At the r²SCAN+U+rVV10 level, K2MoBr5Cl in C2, No. 5 shows a magnetic moment of 0.00 Bohr magnetons per atom.
At the r²SCAN+rVV10 level, Rb2Cu2VTe4 in C222 shows an electric field gradient (EFG) V_zz at rubidium nuclei of -1.67 ×10²¹ V/m², a rubidium electric field gradient (EFG) asymmetry parameter of 0.21, a magnitude of e²qQ/h at the Rb site of 5.41 MHz, a highest nuclear quadrupole resonance frequency of rubidium of 2.72 MHz, an electric field gradient (EFG) V_zz at vanadium nuclei of 1.55 ×10²¹ V/m² and a vanadium electric field gradient (EFG) asymmetry parameter of 0.30.
At the r²SCAN+rVV10 level, La6Ir2AuTe3 in C2/m shows a Bader volume averaged over La sites of 23.3 Å^3, a Bader volume averaged over Ir sites of 34.0 Å^3, a Bader volume averaged over Au sites of 35.3 Å^3 and a Bader volume averaged over Te sites of 42.1 Å^3.
At the r2SCAN level, Eu2Au2Sn5 in P2_1/m, No. 11 shows a modulus of the Eu atomic spin moment with SO coupling of 6.80 μ_B.
At the r²SCAN shifted to the HSE06 gap level, Tm(SeO3)F in P2_1/c, No. 14 shows an index of refraction at 589 nm for light polarized 21° from the c-axis of 1.80, a refractive index at 589 nm for light polarized along b of 1.88 and a refractive index at 589 nm in a direction 12° from the a axis of 1.96.
At the r²SCAN+rVV10 level, InAsSe in Pnma, No. 62 shows a m_dh* of 1.1 m₀, a valence band effective density of states N_v at 300 K of 2.9e+19 per cm³ and a splitting of the top two valence bands of 0.00 eV.
According to r2SCAN, K3In(IO3)6 in P-1, No. 2 has an electron DOS effective mass of 2.3 m₀, a conduction band effective density of states N_c at 300 K of 8.7e+19 per cm³, an energy separation between the two lowest conduction bands of 0.27 eV, an effective mass (holes) of 5.2 m₀, a m_dh* of 5.5 m₀ and a valence band effective density of states N_v at 300 K of 3.2e+20 per cm³.
According to r2SCAN, KPaVO5 in C2/c, No. 15 has an average K Bader charge of 0.86 e, an average Pa Bader charge of 2.99 e, an average V Bader charge of 2.12 e and an average O Bader charge of -1.20 e.
At the r2SCAN level, Ra4AcIr3O12 in C2/m shows an electron DOS effective mass of 5.6 m₀, a conduction band effective density of states N_c at 300 K of 3.4e+20 per cm³, an energy difference from the first conduction band to the next with the same spin of 0.63 eV, an effective mass (holes) of 3.5 m₀, a m_dh* of 6.1 m₀ and a valence band effective density of states N_v at 300 K of 3.8e+20 per cm³.
At the r2SCAN level, Hf2ZrCu4Ge4 in Immm, No. 71 shows an imaginary part of the interband dielectric function at 0.5 eV of 43, an imaginary part of the interband dielectric function at 0.75 eV of 26, an imaginary part of the interband dielectric function at 1 eV of 26, an imaginary part of the interband dielectric function at 1.25 eV of 20, an imaginary part of the interband dielectric function at 1.5 eV of 17 and an imaginary part of the interband dielectric function at 2 eV of 19.
At the r2SCAN level, Sc3Hf5P8 in R-3m, No. 166 shows a volume-specific absorption cross-section σ_abs/V of a small sphere in H₂O (400–700 nm) of 16 μm²/μm³ and a volume-specific absorption cross-section σ_abs/V of a small sphere in H₂O (700–1350 nm) of 13 μm²/μm³.
At the r²SCAN+U level, Sr6Ni2RuO12 in C2/m, No. 12 shows a ρ × λ (worst axis) of 249 ×10⁻¹⁶ Ω m² and a degree of spin polarization of the current of 100 %.
At the r2SCAN level, ScPdB4 in Pbam shows a λ_dip (reflectance) of 570 nm and a dip reflectivity R_dip of 41 %.
According to r²SCAN+rVV10, Ag3TcCl8 in C222, No. 21 has a magnetic moment of 0.21 Bohr magnetons per atom.
According to r2SCAN, BaAlTaO5 in C2/c, No. 15 has a m_e* of 1.80 m₀.
At the r²SCAN+rVV10 level, La4Cu3Sb8 in P-4m2, No. 115 shows a λ_dip (reflectance) of 690 nm and a dip reflectivity R_dip of 42 %.
According to r2SCAN, Ag3Au6Ge in P2_1/m, No. 11 has an E_form of 0.00 eV per atom.
According to r²SCAN+rVV10 shifted to the HSE06 gap, Ba2CaBi2 in Cmc2_1, No. 36 has an a-axis refractive index at 589 nm of 3.72, a refractive index at 589 nm for light polarized along b of 3.87 and a refractive index for 589 nm light polarised parallel to the c-axis of 4.05.
According to r²SCAN+rVV10, Rb4Ce3US8 in R-3m has an E_form of -2.03 eV per atom.
According to r2SCAN, KBiCu2F8 in I422, No. 97 has a K/G of 2.97, a longitudinal sound velocity v_L of 4.24 km s⁻¹, a transverse acoustic velocity of 2.04 km s⁻¹, a mean sound velocity v_m of 2.30 km s⁻¹, a Debye temperature of 283 K and a minimal lattice thermal conductivity (k_min) of 0.79 W/m-K.
At the r²SCAN+rVV10 level, the 121Sb Mössbauer spectrum of Ba2CuSb2 in C2/m shows a site-averaged isomer shift δ_IS (rel. to InSb) of 1.06 mm/s.
At the r2SCAN level, Sc5GeSb2 in Pnma, No. 62 shows a total spin magnetic moment with spin-orbit coupling of 1.39 μB per formula unit.
According to r²SCAN+rVV10, K3TlPa2Te6 in C2/m, No. 12 has a modulus of the Pa atomic spin moment with SO coupling of 0.94 μ_B.
At the r²SCAN+U level, CaFeF6 in P-1 shows a volume magnetization μ_0M of 0.42 T.